{"formula": "Ru(CH2CHCHCH2)/Ru(10-15)", "xc": "rev-vdW-DF2", "shortest bond from adsorbate Ru to surface Ru [Å]": 2.46, "shortest bond from adsorbate C to surface Ru [Å]": 2.12, "longest C-C bond length within the adsorbate [Å]": 1.46, "Ru-C bond length within the adsorbate [Å]": 2.52}